DFT results

LAK predicts that AlZrHf4 (space group P-6) (remark: doubtful: it includes the strain energy of another functional's geometry) has a mixing energy relative to Hf5Al and Zr5Al in the P-62m structure of 4.025 meV per atom.